Simulation summary

- borophosphosilicate glass with three B and two P to 14 Si (modelled as Si28B6P4O75), reaction P-O + NH3 → P-NH2 + H-O of one molecule with one P-O bond, at one 1.56 Å bond picked for a low transition state, with the attacked P bonded to 4 O, and the leaving O to 1 B and 1 P at an angle of 110° to the bond, with the molecule beside it, before it reacts: r2SCAN+rVV10 (remark: the glass is a bond-switching model; other bonds change too) distance from the attacked P to the leaving O 1.56 Å, distance from the attacked P to the molecule's N 1.99 Å, distance from the molecule's N to the transferred H 1.02 Å, distance from the leaving O to the transferred H 2.40 Å